Simulation summary

Task: estimate the r2SCAN on HSE06 geometries result for the point defect Mn(Hf) in monoclinic HfO2 (P2_1/c, no. 14) (charge 0, spin 3/2, about C1 symmetry, nucleus: O with 1 Mn at 2.03 Å and 3 Hf at 2.16 to 2.27 Å, 2.03 Å from the atom with the most spin).
Answer: quadrupole coupling eQVzz/h of ¹⁷O -3.52 MHz and net spin on the atom (in its Voronoi cell) -0.011 electrons

Task: estimate the r2SCAN on HSE06 geometries result for V(O)–C(O) in c-In2O3 (charge +1, spin 1/2, about C1 symmetry, nucleus: O with 4 In at 2.15 to 2.30 Å, 2.95 Å from the atom with the most spin) (remark: this charge is never the stable one).
Answer: quadrupole coupling eQVzz/h of ¹⁷O 3.01 MHz and net spin on the atom (in its Voronoi cell) 0.049 electrons

Task: estimate the r2SCAN on HSE06 geometries result for the point defect Fe(Ti) in rutile TiO2 (charge 0, spin 2, about D2h symmetry, nucleus: O with 3 Ti at 1.95 to 1.96 Å, 4.54 Å from the atom with the most spin, mean of 2 alike).
Answer: quadrupole coupling eQVzz/h of ¹⁷O 1.24 MHz and net spin on the atom (in its Voronoi cell) 0.004 electrons

Q: What does r2SCAN on HSE06 geometries give for Si on Al's site next to a vacancy of O in alpha-Al2O3 (R-3c) (charge 0, spin 1/2, about C1 symmetry, nucleus: O with 3 Al at 1.81 to 1.90 Å, 2.2 Å from the atom with the most spin) (remark: this charge is never the stable one)?
A: The quadrupole coupling eQVzz/h of ¹⁷O is 1.96 MHz and the net spin on the atom (in its Voronoi cell) is 0.044 electrons.

Task: estimate the r2SCAN on HSE06 geometries result for the point defect Sn(Zn) in ZnO (charge +1, spin 1/2, about C3v symmetry, nucleus: O with 4 Zn at 1.97 to 2.02 Å, 3.17 Å from the atom with the most spin) (remark: probably depends on the cell's size).
Answer: quadrupole coupling eQVzz/h of ¹⁷O 0.22 MHz and net spin on the atom (in its Voronoi cell) 0.015 electrons

Task: estimate the r2SCAN on HSE06 geometries result for interstitial N in alpha-quartz SiO2 (P3221) (charge 0, spin 1/2, about C1 symmetry, nucleus: O with 2 Si at 1.60 to 1.61 Å, 2.65 Å from the atom with the most spin).
Answer: quadrupole coupling eQVzz/h of ¹⁷O -5.45 MHz and net spin on the atom (in its Voronoi cell) 0.010 electrons

Q: What does r2SCAN on HSE06 geometries give for Si on Hf's site in HfZrO4 (Pc) (polar orthorhombic phase, Hf and Zr in alternate (001) planes, charge +1, spin 1/2, about C1 symmetry, nucleus: O with 2 Hf at 2.08 to 2.16 Å, 1 Zr at 2.21 Å and 1 O at 2.31 Å, 2.31 Å from the atom with the most spin)?
A: The quadrupole coupling eQVzz/h of ¹⁷O is -3.26 MHz and the net spin on the atom (in its Voronoi cell) is 0.281 electrons.

Task: estimate the r2SCAN on HSE06 geometries result for the point defect Mn(Ga) in InGaZnO4 (P2/m, no. 10) (Ga and Zn ordered in rows, charge +1, spin 3/2, about Cs symmetry, nucleus: O with 1 Mn at 1.78 Å and 2 Zn at 2.04 Å, 1.78 Å from the atom with the most spin).
Answer: quadrupole coupling eQVzz/h of ¹⁷O -6.39 MHz and net spin on the atom (in its Voronoi cell) 0.038 electrons

Task: estimate the PBEsol on HSE06 geometries result for F on O's site next to a vacancy of Ga in beta-Ga2O3 (C2/m) (charge 0, spin 1, on the Ga site with 4 O at a mean 1.84 Å and the O site with 3 Ga at a mean 1.91 Å, about C1 symmetry, nucleus: O with 3 Ga at 1.86 to 2.01 Å, 4.91 Å from the atom with the most spin) (remark: the sign means little, as η is near 1).
Answer: quadrupole coupling eQVzz/h of ¹⁷O -3.94 MHz

Task: estimate the r2SCAN on HSE06 geometries result for the point defect Si(Zr) in monoclinic ZrO2 (charge -1, spin 1/2, about C1 symmetry, nucleus: O with 3 Zr at 2.08 to 2.18 Å, 2.69 Å from the atom with the most spin).
Answer: quadrupole coupling eQVzz/h of ¹⁷O 0.81 MHz and net spin on the atom (in its Voronoi cell) 0.036 electrons

Task: estimate the r2SCAN on HSE06 geometries result for the point defect B(Si) in Si2N2O (Cmc2_1, no. 36) (charge 0, spin 1/2, about C1 symmetry, nucleus: O with 2 Si at 1.61 to 1.64 Å, 2.73 Å from the atom with the most spin).
Answer: quadrupole coupling eQVzz/h of ¹⁷O -5.13 MHz and net spin on the atom (in its Voronoi cell) 0.020 electrons

Task: estimate the hybrid DFT (HSE06) result for the point defect V(Si) in hafnon (HfSiO4) (charge +1, spin 3/2, about Cs symmetry, nucleus: O with 1 O at 1.31 Å and 2 Hf at 2.21 to 2.84 Å, 6.54 Å from the atom with the most spin) (remark: this charge is never the stable one; a lower, rearranged state exists; the state is in doubt; the ground state is unsure; the sign means little, as η is near 1).
Answer: quadrupole coupling eQVzz/h of ¹⁷O -14.0 MHz and field-gradient asymmetry η 0.98

Task: estimate the DD-PBE0 on HSE06 geometries result for interstitial H in α-quartz GeO2 (P3121) (charge 0, spin 1/2, about C1 symmetry, nucleus: O with 2 Ge at 1.74 to 1.82 Å, 1.82 Å from the atom with the most spin) (remark: this charge is never the stable one; the sign means little, as η is near 1).
Answer: quadrupole coupling eQVzz/h of ¹⁷O 6.21 MHz

Q: What does hybrid DFT (HSE06) give for the point defect V(Ti) in tetragonal SrTiO3 (charge -1, spin 1/2, about C1 symmetry, nucleus: O with 1 O at 1.32 Å, 1 Ti at 2.39 Å and 4 Sr at 2.74 to 2.84 Å, 1.32 Å from the atom with the most spin) (remark: this charge is never the stable one; the state is in doubt; some of the distortion may be the host's own; the sign means little, as η is near 1)?
A: The quadrupole coupling eQVzz/h of ¹⁷O is 14.7 MHz and the field-gradient asymmetry η is 0.95.